Within LDA, a thin film exposing the (0001) face of nickel (Ni) (about 10 Å thick, with Cu for the outermost Ni) is found to have a total magnetic moment per atom of 0.29 μB per atom.

Within MACE-MPA-0 (machine-learned potential), monoclinic Cu2CdSnO4 [C2/m] is found to have a volume per atom of 14.7 Å^3/atom.

tetragonal Cs2SiCl2F4 [I4/mmm] was studied in LDA, where its volume per atom equals 20.1 Å^3/atom.

CrTaN2 [Cm] was studied in GGA-PBEsol (remark: not the ground state), where its minimum interatomic distance equals 2.048 Å.